Simulation summary

Formula; Symmetry; Case; Theory; Remark; Result
KAuS5 (potassium gold sulfide); Ibam; (110) face, terminated by 2 S, with half a plane of K and S beneath; r2SCAN meta-GGA; -; outer atoms move out from slab middle (S) 0.11 Å
SnTeS4; P2/m; -; r2SCAN+rVV10; -; volume 23.9 Å³/atom
Cd2ZnO3 (cadmium zinc oxide); Imm2; dysprosium at the cadmium position (Dy(Cd)); HSE06 hybrid DFT; "further charges may be stable; 4f levels left out"; "transition level above valence band (+1/0) 1.25 eV; transition level below conduction band (+1/0) 0.01 eV"
diamond-cubic Ge; Fd-3m; vacancy of Ge next to interstitial H; r2SCAN meta-GGA; -; "transition level above valence band (0/-1) 0.05 eV; transition level above valence band (-1/-2) 0.26 eV; transition level above valence band (-2/-3) 0.47 eV"
matlockite-type SrClF; P4/nmm; native chlorine interstitial (Cl(i)); r2SCAN with HSE06 band edges; further charges may be stable; "zero phonon line (electron capture at charge 0) 4.90 eV; relaxation energy (electron capture at charge 0) 2.58 eV; mean phonon energy (electron capture at charge 0) 26 meV; lower bound on the Huang Rhys factor (electron capture at charge 0) 99.4; classical barrier to nonradiative capture (electron capture at charge 0) 0.52 eV; emission peak if radiative (electron capture at charge 0) 2.31 eV"
LiCa3OsO6 (lithium calcium osmium oxide); R-3c; neutral lithium vacancy (V(Li)), μ_Li at the Li-rich limit; r2SCAN meta-GGA; -; defect formation energy 3.17 eV
Sr3La4O9 (strontium lanthanum oxide); Cc; (201) face, SrO-terminated, with Sr beneath, from the bulk band edges; HSE06 hybrid DFT; -; ionization energy 3.93 eV
intermetallic Y5Rh2In4(100); Pbam; In-terminated, with 2 Y beneath; r2SCAN meta-GGA; -; work function 3.58 eV
chalcopyrite MgGeP2; -; antimony at the germanium position (Sb(Ge)); r2SCAN with HSE06 band edges; -; "zero phonon line (hole capture at charge 0) 1.64 eV; relaxation energy (hole capture at charge 0) 0.39 eV; mean phonon energy (hole capture at charge 0) 27 meV; lower bound on the Huang Rhys factor (hole capture at charge 0) 14.6; classical barrier to nonradiative capture (hole capture at charge 0) 1.00 eV; emission peak if radiative (hole capture at charge 0) 1.25 eV"
Ag2PdO2; Immm; (013) surface, ending in O over Ag, from the bulk band edges; r2SCAN meta-GGA; -; ionization energy 5.53 eV
MoO(PO4); Cc; (010) face, terminated by 2 O (out of MoO2), with Mo (out of MoO2) and O beneath, from the bulk band edges; HSE06 hybrid DFT; -; electron affinity 5.31 eV
KGeH3; P21/m; H vacancy, site 2e at 0.72 0.25 0.84; r2SCAN with HSE06 band edges; From another starting structure this defect rearranged the whole cell, so a lower form exists, its energies are upper limits, and its levels may be wrong; "unpaired electrons (charge +1) 0.00; unpaired electrons (charge 0) 1; unpaired electrons (charge -1) 0.00"
Ba4AsO; Cm; -; r2SCAN+rVV10; -; net moment 0.00 μB/atom
h-BN; P6_3/mmc; aluminum at the boron position (Al(B)); r2SCAN meta-GGA; some electrons of Al_B(-2) may be the host's own; metastable transition level above valence band (-1/-2) 4.61 eV
La0.25Y0.75VO4; I41/amd; random alloy; r2SCAN meta-GGA; -; volume 13.8 Å³/atom
alpha-ZrMo2O8(0001); -; terminated by 3 O, with 3 Mo beneath, from the bulk band edges; r2SCAN+rVV10; -; electron affinity 5.62 eV
Nb14S5; Pnma; neutral Nb vacancy, site 4c at 0.3 0.25 0.53, Nb-rich; r2SCAN meta-GGA; -; "unrelaxed formation energy 0.84 eV; change of net moment 0.0 μB"
LaPd5Si2 (lanthanum palladium silicide); Immm; (011) face, La-terminated, with Pd beneath and, on the other side, Pd-terminated, with Si beneath; r2SCAN meta-GGA; -; "mean surface energy 1.66 J/m²; mean tensile surface stress averaged over directions 1.4 N/m"
IrTe6Br3; R-3c; Se on Br's site; r2SCAN+rVV10 with HSE06 band edges; further charges may be stable; "unpaired electrons (charge 0) 1; unpaired electrons (charge -1) 0.00"
Si; -; interstitial chromium diffusion, diamond-cubic, charge state +1, unpaired electrons: 5; r2SCAN meta-GGA; -; migration barrier (in all three dimensions) 0.79 eV
Hg2GeSiAs4; I-4; Li on Hg's site, site 2c at 0 0.5 0.25, in the growth that favours it most; r2SCAN+rVV10 with HSE06 band edges; -; formation energy with Fermi level in mid gap 0.11 eV
CuZn2GaTe4; I-42m; (110) surface, ending in Zn2Te2 over CuGaTe2, from the bulk band edges; r2SCAN+rVV10; -; electron affinity 3.84 eV
Ru2Si (ruthenium silicide); Pnma; dilute boron at the silicon position (B(Si)); r2SCAN meta-GGA; with a chemical potential of -1.32 eV for the replaced atom; heat of solution from its element 0.49 eV
HfSiO4; I41/amd; H migration by the interstitial mechanism, zircon-type, charge -1; r2SCAN meta-GGA; -; migration barrier (in all three dimensions) 0.45 eV